According to rev-vdW-DF2, the band of the antisymmetric N-C stretch of CH3 bonded to N (3 modes per cell) at the reacting site after the step La-O-H* + Hf(NMe2)4 → La-O-Hf(NMe2)3* + HNMe2 (earlier: LaCp3 binds at O-H and loses Cp as CpH, then H2O replaces the grafted group's Cp with OH, releasing CpH (twice)) on SiO2(101) (α-cristobalite, 4.9 single silanols/nm²) (1.6 nm² surface cell) (remark: other bonds also changed, which the equation doesn't show; the product may have lower forms) has an average length of the stretching bonds of 1.457 Å. At the DFT-PBEsol level, the band of the symmetric C-H stretch of CH3 bonded to Si (one mode per cell) at the reacting site after the step SiH3CH3(g) → SiH3* + CH3* (at the two atoms of one dimer (bare Si and bare Si)) on otherwise H-covered Si(001)-2×1 (2.4 nm² cell) (remark: the product may have lower forms) shows an average length of the stretching bonds of 1.102 Å. According to DFT-PBEsol, the band of the Zr-O stretch of OH bonded to In and Zr (one mode per cell) at the reacting site before the step O-ZrCl3* + H2O → O-ZrCl2(OH)* + HCl (earlier: ZrCl4 binds at O-H and loses Cl as HCl) on amorphous InGaZnO4 surface carrying 6.9 × 10¹⁴ OH/cm² (1.2 nm² surface cell) (remark: one small patch, and a learned potential made the glass; other bonds also changed, which the equation doesn't show) has an average length of the stretching bonds of 1.980 Å.